Calculated properties

According to ωB97M-V//r²SCAN+rVV10, the reaction O-H* + Hf(NMe2)4 → O-Hf(NMe2)3* + HNMe2 (Hf(NMe2)4 = tetrakis(dimethylamido)hafnium) at a full inhibitor layer of imidazole (bound by imidazole + OH* → C3H3N2* + H2O; 3.3 per nm²) on amorphous HfO2 with 6.7×10¹⁴ OH/cm² (simulation cell cross-section 1.19 nm²) (remark: not checked against measurements; one patch of a glass that a learned potential made) has a ΔE_TS (vs. separated reactants) of -1.34 eV, a ΔE_TS = E_TS(with inhibitor) − E_TS(without inhibitor), best site on each surface of 0.79 eV, a reaction energy with the products still adsorbed, referenced to the separated reactants of -2.14 eV and an overall energy change of reaction from isolated reactants to isolated products of -2.48 eV.
According to rev-vdW-DF2//r²SCAN+rVV10, the reaction RuCpEt(CO)2 → Ru(C5H5)Et(CO)* + CO* (RuCpEt(CO)2 = dicarbonyl(cyclopentadienyl)(ethyl)ruthenium) at a full inhibitor layer of bis(dimethylamino)dimethylsilane (bound by SiMe2(NMe2)2 → SiC4H12N* + C2H6N*; 1.1 per nm²) on bare TiN(100) (1.78 nm² cell) (remark: not checked against measurements; from a constrained structure, not a true saddle) has a ΔE_TS (vs. separated reactants) of 0.80 eV and a ΔE_TS = E_TS(with inhibitor) − E_TS(without inhibitor), best site on each surface of 0.99 eV.
According to rev-vdW-DF2//r²SCAN+rVV10, the reaction Ru(tmm)(CO)3 → Ru(tmm)(CO)2* + CO* (Ru(tmm)(CO)3 = tricarbonyl(trimethylenemethane)ruthenium) at a full inhibitor layer of butyltrihydroxysilane (bound by Si(nBu)(OH)3 → SiC4H11O3* + ½ H2; 5.1 per nm²), less one molecule per cell, on bare Ru(0001) (1.57 nm² cell) (remark: not checked against measurements; the reference layer relaxed to a lower form; the top may be a constrained point on the way into the layer) has a ΔE_TS (vs. separated reactants) of 0.49 eV and a ΔE_TS = E_TS(with inhibitor) − E_TS(without inhibitor), best site on each surface of 3.82 eV.
At the r²SCAN+rVV10 level, the reaction SiH(NMe2)3 → Si(NMe2)3* + H* (SiH(NMe2)3 = tris(dimethylamino)silane) at a full inhibitor layer of aniline (bound by aniline → C6H6N* + ½ H2; 2.7 per nm²), less one molecule per cell, on bare W(110) (1.48 nm² cell) (remark: not checked against measurements) shows a ΔE_TS (vs. separated reactants) of -0.64 eV, an E_a from the adsorbed state of 0.47 eV and a reaction energy with the products still adsorbed, referenced to the separated reactants of -1.05 eV.
According to optB88-vdW//r²SCAN+rVV10, the reaction O-[C10H23Si]* + HfCp(NMe2)3 → O-Hf(C5H5)(NMe2)2* + [C10H23Si]NMe2 (HfCp(NMe2)3 = (cyclopentadienyl)tris(dimethylamido)hafnium) at a full inhibitor layer of (dimethylamino)dimethyl(octyl)silane (bound by SiMe2(nOct)(NMe2) + H* → SiC10H23* + C2H7N; 2.8 per nm²), less one molecule per cell, on amorphous SiO2 with 4.1 OH per nm² (1.45 nm² cell) (remark: not checked against measurements; one patch of a glass that a learned potential made; the reference layer relaxed to a lower form; the slab has a lower form) has a ΔE_TS (vs. separated reactants) of 1.76 eV, an E_a from the adsorbed state of 2.98 eV, a reaction energy with the products still adsorbed, referenced to the separated reactants of 0.54 eV and an overall energy change of reaction from isolated reactants to isolated products of 0.11 eV.
At the r²SCAN+rVV10 level, the reaction MoCl5 → MoCl4* + Cl* at a full inhibitor layer of butanethiol (bound by BuSH → C4H9S* + ½ H2; 5.9 per nm²) on clean copper (100) surface (simulation cell cross-section 1.01 nm²) (remark: not checked against measurements; an unconfirmed saddle) shows a ΔE_TS (vs. separated reactants) of 0.53 eV and a ΔE_TS = E_TS(with inhibitor) − E_TS(without inhibitor), best site on each surface of 4.73 eV.